Calculated properties

crystal, space group, system, method, remark, result
Ta2O5 (amorphous), -, "reaction Ta-O + NH3 → Ta-NH2 + H-O of one molecule with one Ta-O bond, for one representative 2.07 Å Ta–O bond, attacked Ta coordinated by 6 O, leaving O by 3 Ta, at 106° and 106° to the breaking bond", r2SCAN+rVV10, a learned potential made the glass; other bonds change too, zero-point correction to the energy of the molecule beside the bond before it reacts (relative to the free gas and the empty glass) 0.17 eV
4H-SiC, P63mc, "vacancy of Si next to interstitial O, 4H polytype, charge -1, spin 1/2, on the hexagonal site of Si, about Cs symmetry, nucleus: Si with 4 C at 1.82 to 1.89 Å, 1.82 Å from the atom with the most spin, mean of 2 alike", PBEsol on HSE06 geometries, -, net spin on the atom (in its Voronoi cell) 0.015 electrons
a-Ga2O3, -, "O atom (neighbours Ga at 1.88 Å (which has 3 O), Ga at 1.90 Å (4 O), Ga at 1.92 Å (5 O); 2.95 Å from the defect) at an O vacancy (charge +1; the missing O was bonded to 4 Ga; nearest metals Ga at 1.8 Å, Ga at 2.2 Å, Ga at 2.2 Å, Ga at 2.3 Å and Ga at 3.4 Å)", DFT-r2SCAN, not checked against measurements; a learned potential made the glass; this form is never the stable one in HSE06, isotropic ¹⁷O hyperfine coupling -41.3 MHz; principal ¹⁷O hyperfine value (smallest in size) -31.9 MHz; principal ¹⁷O hyperfine value (middle in size) -32.2 MHz; principal ¹⁷O hyperfine value (largest in size) -60.0 MHz
low-density amorphous InGaZnO4 (4.75 g/cm³), -, "O atom (bonded to 1 In and 2 Ga; 2.09 Å from the defect) at an O vacancy (charge +2; the missing O was bonded to 2 In, 1 Ga and 1 Zn; nearest metals Ga at 2.1 Å, In at 2.2 Å, In at 2.7 Å, Zn at 2.9 Å and Ga at 3.1 Å)", DFT-r2SCAN, "not checked against measurements; a learned potential made the glass; includes a lasting rearrangement of the glass; without the cell's charged background, about 0.2 eV higher per unit of positive charge; with the core hole its sign may differ", initial-state O 1s binding-energy shift (relative to its element's mean in the defect-free film) 0.62 eV; initial-state O 1s binding-energy shift (relative to the same atom without the defect) 0.63 eV